Simulation summary

Crystal, Space group, Case, Theory, Remark, Result
Ni, "Fm-3m, no. 225", "vacancy-trapped iodine, ferromagnetic, I coordinated by 12 Ni, including the vacancy formation energy, referenced to HI with H2 released", r2SCAN on rescaled RPBE geometries, not checked against measurements; this functional tends to overestimate metals' moments, solution energy without ZPE correction 3.09 eV; dissolution energy with RPBE zero-point correction 3.10 eV
Ta2C, "P-3m1, no. 164", lithium-on-tantalum substitution, r2SCAN, not checked against measurements, "defect formation energy of dissolved Li, chemical potentials fixed by bulk Li and bulk Ta 2.92 eV"